compound, system, theory, normal stress σn (ε = 14.25%) [GPa]
Re substituting for Mo at the Σ9 (114)[1-10] symmetric tilt grain boundary in bcc Mo, "one Re atom per 0.21 nm² of boundary, pulled along its normal at 0 K with the lateral lattice held, 36-site bicrystal 4.5 Å across at its narrowest with boundaries 14 Å apart, strain counted from the clean bicrystal's length, tension positive", PBEsol, 33.5